Simulation summary

Formula; Case; Method; Remark; Chlorine-aluminum distance in the transition-state geometry, for the bond that forms [Å]; Germanium-fluorine distance in the transition-state geometry, for the bond that forms [Å]; Ge-Cl separation at the saddle point (bond broken in the reaction) [Å]; F-Al separation at the saddle point (bond broken in the reaction) [Å]; ν_imag of the transition state (lower bound) [cm-1]
fluorinated α-Al2O3(0001) with 10.2×10¹⁴ F/cm²; ligand transfer F* + GeCl4 → Cl* + GeFCl3, which hands Cl to a top Al atom (originally bonded to 2 O and 2 F), surface area of 1.37 nm² per cell; r2SCAN+rVV10; the starting site has a lower form; 2.19; 1.97; 2.65; 1.81; 63